First-principles data

Sr2Y2(CN2)5 (C2/m) was studied in HSE06, where its calculated energy gap equals 3.3 eV.
Within r2SCANh, RaCa7W7MoO32 (P1) is found to have a calculated energy gap of 5.0 eV.
Co4 Cu1 Ga3 Ni4 O16 (P-4m2) was studied in r2SCAN, where its calculated energy gap equals 0.0 eV.
Within HSE06, Ca1 Cl4 Cs2 (Pbam) is found to have a calculated energy gap of 6.2 eV.